{"formula": "chalcopyrite copper gallium diselenide", "xc": "GGA-PBEsol", "formation energy [eV/atom]": -0.46, "experimental value": "formation enthalpy = -316.6 kJ/mol"}
{"formula": "MnFeInGa", "sg": "Pmmm", "case": "-2% biaxial strain in the (010) plane", "xc": "HSE", "lowest optical phonon at the zone centre (negative if imaginary) [cm⁻¹]": 94.96}
{"formula": "RhCu₂", "sg": "P3̄m1, No. 164", "xc": "BEEF-vdW", "lowest optical phonon at the zone centre (negative if imaginary) [cm⁻¹]": 92.27}
{"formula": "CdZnSi2As4", "sg": "I-4", "xc": "GGA-PBEsol", "remark": "doubtful", "mean electronic relative permittivity": 13.57, "long-wavelength refractive index (mean over directions)": 3.684}
{"formula": "GeC", "sg": "P42/mnm", "xc": "WC", "computed band gap [eV]": 2.10}
{"formula": "YHfAu₄", "sg": "P4/mmm, No. 123", "xc": "HSE", "remark": "doubtful: it includes the strain energy of another functional's geometry", "formation energy [eV/atom]": -0.75}
{"formula": "Pt₇Cu", "sg": "Fm3̄m, No. 225", "xc": "BEEF-vdW", "formation energy [eV/atom]": -0.07}
{"formula": "LiBaSH", "sg": "P4/nmm", "xc": "MACE-MPA-0 (machine-learned potential)", "volume [Å³/atom]": 21.9}
{"formula": "WV₃S₆Te₂", "sg": "P3m1, No. 156", "xc": "r²SCAN", "net magnetic moment [μB/atom]": 0.24}
{"formula": "YAgSe2", "sg": "P3m1", "xc": "PET-MAD-S 1.6+D3(BJ) (machine-learned potential)", "bulk modulus [GPa]": 57}
{"formula": "RbLi₂PBr₆", "sg": "R3̄, No. 148", "xc": "optB88-vdW", "hole mass (harmonic mean over directions) [m_e]": 2.433, "shear modulus (Hill average) [GPa]": 8.96, "Young's modulus (Hill average) [GPa]": 23.06, "elastic constant C11 [GPa]": 39.87, "elastic constant C12 [GPa]": 13.46}
{"formula": "Ag₄SiGeSe₆", "sg": "Cm, No. 8", "case": "on the lattice of Ag4SiGeS6", "xc": "SCAN+rVV10", "density of states within about 0.4 eV of the Fermi level [states/eV per atom]": 0.065}